DFT results

* La2Ni4AgP3 (#115), neutral lanthanum-on-nickel antisite defect (La(Ni)) (site 1 of 3), 30-atom simulation cell: r2SCAN average nearest-neighbor outward relaxation at the defect site 0.333 Å, largest host-atom relaxation distance 0.334 Å
* Ta2WTiC4 (#65), neutral carbon vacancy (V(C)) (next to 2 Ta, 2 Ti and 2 W), 32-atom simulation cell: r2SCAN average nearest-neighbor outward relaxation at the defect site 0.109 Å, largest host-atom relaxation distance 0.128 Å
* Cd2HgTe3 (#8), neutral tellurium vacancy (V(Te)) (site 1 of 6), 36-atom simulation cell: r2SCAN average nearest-neighbor outward relaxation at the defect site -0.115 Å, largest host-atom relaxation distance 1.018 Å
* VNb4O12 (#1), neutral oxygen vacancy (Vac(O)) (site 12 of 12), 34-atom simulation cell: PBEsol average nearest-neighbor outward relaxation at the defect site 0.251 Å, largest host-atom relaxation distance 0.523 Å